{"formula": "additional aluminum atom in the amorphous Si2N2O matrix", "case": "mean over the most stable site of each cell", "xc": "HSE06 on r2SCAN geometries", "remark": "not checked against measurements; a learned potential made the glass; charge or spin leaves the guest in some cells; the guest binds to a flaw of the glass in some cells", "donor level (+/0) above Ev [eV]": 2.79}
{"formula": "surface reaction CH3CH_ads → CH2CH_ads + H_ads on CoSi2(110), Co/Si termination", "xc": "optB88-vdW//rev-vdW-DF2", "remark": "not checked against measurements", "energy change of the surface reaction, each species adsorbed on its own [eV]": 0.31}